When thiophene adsorbed on amorphous Si3N4 with 4.3 NH2 and 4.3 NH per nm² (1.16 nm² cell, gas at 10 Pa) is calculated with transition-state theory on r2SCAN+rVV10 (remark: not checked against measurements; one patch of a glass that a learned potential made; the slab has a lower form), the log10 of the equilibrium fractional coverage by the intact molecule, ignoring reactions (250 °C) is -7.0.
We ran transition-state theory on rev-vdW-DF2//r2SCAN+rVV10 on bis(ethylcyclopentadienyl)ruthenium adsorbed on a full inhibitor layer of CF3COOH (bound by CF3COOH + OH* → C2O2F3* + H2O; 3.4 per nm²) on amorphous SiO2 surface with an OH density of 4.1 nm⁻² (1.45 nm² supercell, gas pressure 10 Pa) (remark: not checked against measurements; crowded by its periodic images; one patch of a glass that a learned potential made; the slab has a lower form; with estimated vibrations) and found that its log10 of the equilibrium fractional coverage by the intact molecule, ignoring reactions (250 °C) is -9.2.